According to HSE06, Cu3La3Sb4 (I-43d) (under biaxial strain of +1.5% in the (110) plane) has a theoretical energy band gap of 0.49 eV.
At the PBEsol level, La2Ni4InSi3 (P-4m2) (-4.5% uniaxial strain along [100], other dimensions held) shows an electronic density of states near the Fermi level (within about 0.2 eV) of 0.705 states/eV per atom, a strain-induced change in total energy of 22.65 meV per atom and an applied uniaxial stress (σ > 0 for tension) of -9.899 GPa.
According to MACE-MPA-0+D3(BJ) (machine-learned potential), AsLa3S3 (P21/m) (-1.6% uniaxial deformation along [001]) has a strain-induced change in total energy of 1.580 meV per atom and an applied uniaxial stress (σ > 0 for tension) of -1.097 GPa.
According to PBEsol, Cu9Mn2Sb (P4/mmm) (at 1.5 GPa) has an electronic density of states near the Fermi level (within about 0.4 eV) of 0.534 states/eV per atom, a spin polarization ratio near the Fermi energy of -45.13 % and a maximum local spin moment of 3.630 Bohr magnetons.